Calculations on Hf2SSeTe2 in Imm2 with DFT (r2SCAN) yield a min. optical phonon freq. at Γ (imag. as negative) of 43.18 cm⁻¹.

With DFT (r2SCAN), we obtain for SrPtSO6 in P312, no. 149 a min. optical phonon freq. at Γ (imag. as negative) of 126.4 cm⁻¹, a mean electronic dielectric constant ε∞ of 4.279, a directionally averaged long-wavelength refractive index of 2.069 and a birefringence n∥ − n⊥ relative to the optic axis of -0.469.

Calculations on AgHg2GaS4 in I-42m, no. 121 with DFT (r2SCAN) yield a min. optical phonon freq. at Γ (imag. as negative) of 24.14 cm⁻¹.

With PET-MAD-S 1.6+D3(BJ) (machine-learned potential), we obtain for BeHg7SSe7 in P3m1, no. 156 a min. optical phonon freq. at Γ (imag. as negative) of 13.25 cm⁻¹.

Calculations on Y10PN in P2/m, no. 10 (under biaxial strain of +3% in the (001) plane, other dimensions fixed) with PET-OMat-S (machine-learned potential) yield a min. optical phonon freq. at Γ (imag. as negative) of 35.28 cm⁻¹.

With DFT (PBEsol), we obtain for AuAg2Zn in P4/mmm (on the lattice of AuCu2Zn) a min. optical phonon freq. at Γ (imag. as negative) of 134.6 cm⁻¹.

With DFT (PBEsol), we obtain for Fr2KLaI6 in Fm-3m, no. 225 a min. optical phonon freq. at Γ (imag. as negative) of -25.06 cm⁻¹, a mean electronic dielectric constant ε∞ of 3.340, a directionally averaged long-wavelength refractive index of 1.828 and a birefringence n∥ − n⊥ relative to the optic axis of 0.000.

With DFT (r2SCAN), we obtain for ordered ZnS0.4Se0.6 in Imm2, no. 44 (uniaxial [010] strain of -2.4%) a min. optical phonon freq. at Γ (imag. as negative) of 53.65 cm⁻¹, a mean electronic dielectric constant ε∞ of 6.016 and a directionally averaged long-wavelength refractive index of 2.453.

Calculations on HfRuI6 in P-31m (+1.5% biaxial strain in the (0001) plane, other dimensions held) with HSE06+D3 yield a min. optical phonon freq. at Γ (imag. as negative) of -33.03 cm⁻¹.

Calculations on ordered Cd0.2Hg0.4Zn0.4Se in I-4m2, no. 119 (-1% biaxial strain parallel to (001)) with DFT (r2SCAN) yield a min. optical phonon freq. at Γ (imag. as negative) of 18.92 cm⁻¹.

Calculations on YHTeSe in Pm, no. 6 with rVV10 yield a min. optical phonon freq. at Γ (imag. as negative) of 33.31 cm⁻¹.

With DFT (PBEsol), we obtain for Ge6STe5 in P-3m1 a min. optical phonon freq. at Γ (imag. as negative) of -105.0 cm⁻¹.